Computed values

compound; space group; theory; result
Ag1 Se1 Tl1; Pnma, no. 62; an optimally tuned hybrid (PBE-based, with a spin-orbit correction); theoretical difference between the minimum direct gap and the fundamental gap with the optimally tuned hybrid functional 0.09 eV
Ba1 Li1 O4 P1; P63, no. 173; an optimally tuned hybrid (PBE-based, with a spin-orbit correction); theoretical difference between the minimum direct gap and the fundamental gap with the optimally tuned hybrid functional 0.16 eV
Sr3BiO3Br3; R3m; an optimally tuned hybrid (PBE-based, with a spin-orbit correction); theoretical difference between the minimum direct gap and the fundamental gap with the optimally tuned hybrid functional 0.27 eV
Ag1 I5 Li4; I-4, no. 82; an optimally tuned hybrid (PBE-based, with a spin-orbit correction); theoretical difference between the minimum direct gap and the fundamental gap with the optimally tuned hybrid functional 0.00 eV
Be2 N2 Zn1; Amm2, no. 38; an optimally tuned hybrid (PBE-based, with a spin-orbit correction); theoretical difference between the minimum direct gap and the fundamental gap with the optimally tuned hybrid functional 0.05 eV
Cu1 Lu1 S2; P3m1, no. 156; an optimally tuned hybrid (PBE-based, with a spin-orbit correction); theoretical difference between the minimum direct gap and the fundamental gap with the optimally tuned hybrid functional 0.75 eV
danburite (CaSi2B2O8); -; an optimally tuned hybrid (PBE-based); "theoretical difference between the minimum direct gap and the fundamental gap with the optimally tuned hybrid functional 0.00 eV; optimally tuned αSR 37.0 %; spread of the Wannier function used for tuning 0.81 Å²"
Li3 P7; P63, no. 173; an optimally tuned hybrid (PBE-based); "theoretical difference between the minimum direct gap and the fundamental gap with the optimally tuned hybrid functional 0.03 eV; optimally tuned αSR 30.0 %; spread of the Wannier function used for tuning 4.87 Å²"
Li3 O4 Ta1; Pmn21, no. 31; an optimally tuned hybrid (PBE-based, with a spin-orbit correction); theoretical difference between the minimum direct gap and the fundamental gap with the optimally tuned hybrid functional 0.23 eV
Cs2 F6 Hf1; Fm-3m, no. 225; an optimally tuned hybrid (PBE-based, with a spin-orbit correction); theoretical difference between the minimum direct gap and the fundamental gap with the optimally tuned hybrid functional 0.05 eV
LiBePO4; Pna21; an optimally tuned hybrid (PBE-based); "theoretical difference between the minimum direct gap and the fundamental gap with the optimally tuned hybrid functional 0.06 eV; optimally tuned αSR 38.0 %; spread of the Wannier function used for tuning 1.50 Å²"
double perovskite Cs2AgInBr6; -; an optimally tuned hybrid (PBE-based, with a spin-orbit correction); theoretical difference between the minimum direct gap and the fundamental gap with the optimally tuned hybrid functional 0.00 eV
Ca2 Hf1 O4; P21/c, no. 14; an optimally tuned hybrid (PBE-based, with a spin-orbit correction); theoretical difference between the minimum direct gap and the fundamental gap with the optimally tuned hybrid functional 0.03 eV
Pb2O3; R-3; an optimally tuned hybrid (PBE-based, with a spin-orbit correction); theoretical difference between the minimum direct gap and the fundamental gap with the optimally tuned hybrid functional 0.40 eV
F1 O1 Sb1; Pca21, no. 29; an optimally tuned hybrid (PBE-based, with a spin-orbit correction); theoretical difference between the minimum direct gap and the fundamental gap with the optimally tuned hybrid functional 0.00 eV
β-B2O3; Cmc21; an optimally tuned hybrid (PBE-based); "theoretical difference between the minimum direct gap and the fundamental gap with the optimally tuned hybrid functional 0.22 eV; optimally tuned αSR 37.9 %; spread of the Wannier function used for tuning 0.77 Å²"
Al1 Li1 S2; Pna21, no. 33; an optimally tuned hybrid (PBE-based); "theoretical difference between the minimum direct gap and the fundamental gap with the optimally tuned hybrid functional 0.13 eV; optimally tuned αSR 39.2 %; spread of the Wannier function used for tuning 1.84 Å²"
demicheleite-(I) (BiSI); -; an optimally tuned hybrid (PBE-based, with a spin-orbit correction); theoretical difference between the minimum direct gap and the fundamental gap with the optimally tuned hybrid functional 0.02 eV
RaBaBr4; P4/mmm; an optimally tuned hybrid (PBE-based, with a spin-orbit correction); theoretical difference between the minimum direct gap and the fundamental gap with the optimally tuned hybrid functional 0.02 eV
Cd1 Na1 O3 Y1; C2/m, no. 12; an optimally tuned hybrid (PBE-based, with a spin-orbit correction); theoretical difference between the minimum direct gap and the fundamental gap with the optimally tuned hybrid functional 0.06 eV
Ag3 Bi2 Cs3; R-3m, no. 166; an optimally tuned hybrid (PBE-based, with a spin-orbit correction); theoretical difference between the minimum direct gap and the fundamental gap with the optimally tuned hybrid functional 0.34 eV
Ba1 F1 Li1 Se1; P4/nmm, no. 129; an optimally tuned hybrid (PBE-based, with a spin-orbit correction); theoretical difference between the minimum direct gap and the fundamental gap with the optimally tuned hybrid functional 0.00 eV
Al2 Cl4 Li2 S1 Se1; C2, no. 5; an optimally tuned hybrid (PBE-based, with a spin-orbit correction); theoretical difference between the minimum direct gap and the fundamental gap with the optimally tuned hybrid functional 0.20 eV
Bi2 Cl3 In1 Te3; R-3, no. 148; an optimally tuned hybrid (PBE-based, with a spin-orbit correction); theoretical difference between the minimum direct gap and the fundamental gap with the optimally tuned hybrid functional 0.00 eV
B3 H4 Na3 O8; Cc, no. 9; an optimally tuned hybrid (PBE-based); "theoretical difference between the minimum direct gap and the fundamental gap with the optimally tuned hybrid functional 0.04 eV; optimally tuned αSR 36.1 %; spread of the Wannier function used for tuning 0.98 Å²"
Li1 Lu5 S8; C2/m, no. 12; an optimally tuned hybrid (PBE-based, with a spin-orbit correction); theoretical difference between the minimum direct gap and the fundamental gap with the optimally tuned hybrid functional 0.00 eV
B2 Be1 O4; R-3, no. 148; an optimally tuned hybrid (PBE-based); "theoretical difference between the minimum direct gap and the fundamental gap with the optimally tuned hybrid functional 0.00 eV; optimally tuned αSR 36.2 %; spread of the Wannier function used for tuning 0.76 Å²"
O8 Rb1 S2 Sc1; C2/m, no. 12; an optimally tuned hybrid (PBE-based, with a spin-orbit correction); theoretical difference between the minimum direct gap and the fundamental gap with the optimally tuned hybrid functional 0.03 eV
Li2B4O7; I41cd; an optimally tuned hybrid (PBE-based); "theoretical difference between the minimum direct gap and the fundamental gap with the optimally tuned hybrid functional 0.07 eV; optimally tuned αSR 37.4 %; spread of the Wannier function used for tuning 0.80 Å²"
Ba2 O4 Ti1; Fddd, no. 70; an optimally tuned hybrid (PBE-based, with a spin-orbit correction); theoretical difference between the minimum direct gap and the fundamental gap with the optimally tuned hybrid functional 0.09 eV
Ba2 Bi1 I3 Rb2; R-3m, no. 166; an optimally tuned hybrid (PBE-based, with a spin-orbit correction); theoretical difference between the minimum direct gap and the fundamental gap with the optimally tuned hybrid functional 0.00 eV
orthorhombic BaBr2; Pnma, no. 62; an optimally tuned hybrid (PBE-based, with a spin-orbit correction); theoretical difference between the minimum direct gap and the fundamental gap with the optimally tuned hybrid functional 0.00 eV